Formula & Space group & Case & Functional & Remark & Result \\
\hline
monoclinic ZrO2 & P2_1/c & H interstitial defect (H_i), charge 0, spin 1/2, about C1 symmetry, nucleus: Zr with 7 O at 2.05 to 2.30 Å, 5.71 Å from the atom with the most spin & r2SCAN on HSE06 geometries & hardly checked against measurements for such a metal; this charge is never the stable one; much of the isotropic part may be the PAW potential's error; the isotropic part is numerically unsure by about 3 MHz; the orbital term is left out, and may be large; the isotropic part lacks core polarization; in a test radical the isotropic part was over 25% off the all-electron value & isotropic ⁹¹Zr HFCC -5.01 MHz \\
pristine Ir(111) & - & O atom (bonded to O, and to Ir of the surface; one of 2 alike) of intact adsorbed O2, coverage 0.98 per nm² & r2SCAN ΔSCF on r2SCAN+rVV10 geometries & not checked against measurements & EB(O 1s) + Φ(adsorbate-free surface) − EB(O 1s of O bonded to 2 H in gas-phase H2O) -3.65 eV; oxygen 1s chemical shift (initial-state part, relative to oxygen bonded to 2 H in H2O vapour, after adding the work function of the surface without adsorbates) 2.92 eV; final-state (FS) term of the O 1s CLS (ref. O bound to 2 H in H2O gas, adsorbate-free surface WF added) -6.57 eV \\
bare Mo(110) surface & - & reaction MoCp2H2 → MoH(C5H5)2* + H* (MoCp2H2 = bis(cyclopentadienyl)dihydridomolybdenum) at a full inhibitor layer of butanethiol (bound by BuSH → C4H9S* + ½ H2; 5.9 per nm²), 1.54 nm² cell, gas at 10 Pa & transition-state theory on rev-vdW-DF2//r2SCAN+rVV10 & not checked against measurements; from a constrained structure, not a true saddle; the final products' energy is unknown; the inhibitors move aside, over an unknown barrier; the top may be a constrained point on the way into the layer; with estimated vibrations & log10 of the net rate per site in s⁻¹ at 150 °C, ignoring competing reactions -44.5; log10 of the net rate per site in s⁻¹ at 250 °C, ignoring competing reactions -36.2; log10 of the net rate per site in s⁻¹ at 350 °C, ignoring competing reactions -30.6 \\
amorphous indium gallium oxide (In:Ga = 3:1 in atomic ratio) with interstitial oxygen & - & at a site where it rests at charge 0 as a peroxide ion, with O bonded to In at 2.12 Å, In at 2.24 Å, and O bonded to In at 2.20 Å, In at 2.28 Å & DD-PBE0 & a learned potential made the glass; not checked against measurements, and a related check on crystals missed; a single hole may be bound too weakly; one site in one model & transition level ε(0/1-) measured down from the CBM 0.42 eV; transition level ε(1-/2-) measured down from the CBM 1.19 eV; transition level ε(0/1-) measured from the VBM 2.57 eV; transition level ε(1-/2-) measured from the VBM 1.80 eV \\
the aqueous cleavage of the Si-O bond of SiF3-OSi(NH2)3 (a cluster model of silicon oxynitride) by OH⁻ & - & 3 further explicit waters, etchant at 1 mol/L, associative path & LC-ωPBE-D3(BJ)/SMD//B3LYP-D4 & this method missed its lab check; in ωB97M-V/SMD it lies below a neighboring minimum, so is no barrier from that side & G(TS2, 2 H transfers) − G(separated reactants) at 25 °C 12.8 kJ mol⁻¹; Gibbs energy of the third activated complex (Si-O bond forming) minus the summed Gibbs energies of the individual reactants at 25 °C -29.8 kJ mol⁻¹; ΔG(isolated reactants → H-transfer TS4) at 25 °C -42.9 kJ mol⁻¹ \\
Cl-covered InP(110) at a coverage of 12.2 Cl atoms/nm², starting from the clean surface & - & 1.47 nm² cell & HSE06//r2SCAN+rVV10 & a rebuilt layer, which a real surface needn't reach; r2SCAN+rVV10 missed its lab check on level shifts & change in vacuum level on surface modification, aligned to the potential in the slab interior 1.66 eV \\
cubic intermetallic Pt7Cu & Fm-3m & - & r2SCAN+SOC + Boltzmann transport & the same calculation in r2SCAN missed its lab check & electron-phonon resistivity ρe-ph at T = 295 K 13.4 μΩ·cm; electron-phonon resistivity ρe-ph at T = 373 K 17.1 μΩ·cm; electron-phonon resistivity ρe-ph at T = 673 K 29.7 μΩ·cm \\
cleavage of free Al(SiH3)3⁺ into Al(SiH3)2 and SiH3 with the charge remaining on Al(SiH3)2 & - & - & ωB97M-V//ωB97X-D3(BJ) & not checked against measurements & dissociation energy D_0 0.85 eV \\
α-cristobalite SiO2 (101) with silanol number αOH = 4.9 nm⁻² (single silanols) & - & surface O atom (bonded to Si, and to Mg of the adsorbate; 0.3 Å below the adsorbate-free surface's top heavy atom) beside the adsorbed product of the step Mg-O-H* + Hf(NMe2)4 → Mg-O-Hf(NMe2)3* + HNMe2 (earlier: MgCp2 binds at O-H and loses Cp as CpH, then H2O replaces the grafted group's Cp with OH, releasing CpH), coverage 0.61 per nm² & r2SCAN on r2SCAN+rVV10 geometries & the product may have lower forms & Bader effective charge of oxygen in the ground state -1.60 e; final-state Bader charge of O, including the core-hole charge -0.86 e \\
reaction in which peracetic acid oxidizes the Si–Ge bond of the SiGe model cluster SiH(SiH3)2–GeH3 in water & - & 3 further explicit waters, etchant at 1 mol/L, one-step oxidation & ωB97M-V/SMD//B3LYP-D4 & this method missed its lab check & reactant-complex free energy at 25 °C, referenced to the free reactants 21.9 kJ mol⁻¹; Gibbs energy of the transition state relative to the separated reactants (Si-O forms, Ge-O forms, Si-Ge breaks, O-O breaks and 2 H transfers, 25 °C) 126.2 kJ/mol; product-complex free energy at 25 °C, referenced to the free reactants -389.5 kJ mol⁻¹ \\
orthorhombic nickel silicide NiSi & Pnma & diffusion of interstitial B, in the fastest direction, along [100] & r2SCAN + harmonic transition-state theory & not checked against measurements; a lower path may have been missed; most of the impurity would be trapped at vacancies, so a measured diffusivity would be lower & log₁₀ D (D in m²/s) at 100 °C -18.9; log₁₀ D (D in m²/s) at 400 °C -13.2; log₁₀ D (D in m²/s) at 800 °C -10.5; apparent activation energy of the diffusion coefficient at 400 °C 0.95 eV; log10 of the diffusion pre-exponential factor D0 (m²/s) at 400 °C -6.1 \\
amorphous InGaZnO4 generated with a cooling rate of 270 K/ps & - & O atom (neighbours Ga at 1.84 Å (which has 4 O), Zn at 2.01 Å (4 O), Zn at 2.08 Å (4 O), Zn at 2.10 Å (4 O); 2.9 Å from the defect) at interstitial H (charge -1; as H on metal; nearest metals Zn at 1.6 Å, In at 1.9 Å, Zn at 2.9 Å, In at 3.1 Å and Ga at 3.2 Å) & LAK ΔSCF on r2SCAN geometries & not checked against measurements; a learned potential made the glass; usually not the lowest form at this charge; without the cell's charged background, about 0.2 eV higher per unit of positive charge & ΔBE(O 1s) relative to the O mean in the defect-free film 0.29 eV \\